Benchmark for Mn3B4 (Immm)

Density. Calculations give 6.07 g/cm³ with r2SCAN, 6.388 g/cm³ with PBEsol and 6.21 g/cm³ with PBE. Experiment gives 6.12 g/cm³, 5.98 g/cm³ (orthorhombic, theoretical density from lattice) and 5.99 g/cm³ (X-ray density).

Band gap. Calculations give 0.00 eV with PBE, 0.00 eV with r2SCAN, 0.00 eV with LDA, 0.00 eV with rSCAN, 0.00 eV with v2-sregTM, 0.00 eV with r²SCAN+rVV10, 0.00 eV with N12, 0.00 eV with HSE06, 0.00 eV with HSE03, 0.00 eV with PBEsol, 0.00 eV with r²SCAN-L, 0.00 eV with HLE17, 0.00 eV with HISS and 0.00 eV with PBEsol+DMFT. Experiment gives 0 eV (metallic, no gap).

Formation energy. Calculations give -0.277 eV/atom with LAK, -0.237 eV/atom with r²SCANh, -0.442 eV/atom with vdW-DF-cx, -0.402 eV/atom with LDA, -0.118 eV/atom with PBE0, -0.378 eV/atom with MS2, -0.393 eV/atom with r2SCAN, -0.404 eV/atom with PET-OMat (a learned potential that was trained on PBE), at its own relaxed structure and not DFT's, -0.42 eV/atom with optB86b-vdW, -0.376 eV/atom with optB88-vdW, -0.417 eV/atom with BEEF-vdW, -0.401 eV/atom with PBE, -0.117 eV/atom with B3LYP and -0.416 eV/atom with rev-vdW-DF2. Experiment gives -236.4 kJ/mol, or -0.35 eV/atom (formation enthalpy, orthorhombic, 298 K).